| crystal | space group | system | functional | remark | result |
|---|---|---|---|---|---|
| cubic rhodium aluminide | Pm-3m, no. 221 | Ta diffusing by the vacancy mechanism, Al-substitutional, in a pair with V_Al, rich limits at Δμi = 0 or zero vacancy formation energy, whichever is reached first, without other compounds | PBEsol on r2SCAN geometries | the same calculation in r2SCAN missed its lab check; may not be converged with the cell's size; diffusion in real samples may be far faster | activation energy of diffusion with equilibrium vacancies, Rh-rich 3.20 eV; activation energy of diffusion with equilibrium vacancies, Al-rich 5.14 eV |
| cubic niobium(IV) carbide | Fm-3m, no. 225 | Ge diffusing by the vacancy mechanism, C-substitutional, in a pair with V_C, rich limits at Δμi = 0 or zero vacancy formation energy, whichever is reached first, without other compounds | r2SCAN meta-GGA | this method missed its lab check; diffusion in real samples may be far faster | activation energy of diffusion with equilibrium vacancies, Nb-rich 3.29 eV; activation energy of diffusion with equilibrium vacancies, C-rich 3.36 eV |
| hexagonal niobium mononitride | P-6m2, no. 187 | Ge diffusing by the vacancy mechanism, N-substitutional, in a pair with V_N, rich limits at Δμi = 0 or zero vacancy formation energy, whichever is reached first, without other compounds | r2SCAN meta-GGA | this method missed its lab check; a structure wasn't relaxed in its final electronic state; diffusion in real samples may be far faster | activation energy of diffusion with equilibrium vacancies, Nb-rich 5.62 eV; activation energy of diffusion with equilibrium vacancies, N-rich 8.28 eV |
| cubic hafnium monocarbide | Fm-3m, no. 225 | Mn diffusing by the vacancy mechanism, C-substitutional, in a pair with V_C, rich limits at Δμi = 0 or zero vacancy formation energy, whichever is reached first, without other compounds | RPBE on r2SCAN geometries | the same calculation in r2SCAN missed its lab check; diffusion in real samples may be far faster | activation energy of diffusion with equilibrium vacancies, Hf-rich 2.05 eV; activation energy of diffusion with equilibrium vacancies, C-rich 3.17 eV |
| cubic ruthenium monosilicide | Pm-3m, no. 221 | Sc diffusing by the vacancy mechanism, Ru-substitutional, in a pair with V_Ru, rich limits at Δμi = 0 or zero vacancy formation energy, whichever is reached first, without other compounds | optB86b-vdW on r2SCAN geometries | the same calculation in r2SCAN missed its lab check; may not be converged with the cell's size; an upper bound; diffusion in real samples may be far faster | activation energy of diffusion with equilibrium vacancies, Ru-rich 4.40 eV; activation energy of diffusion with equilibrium vacancies, Si-rich 3.80 eV |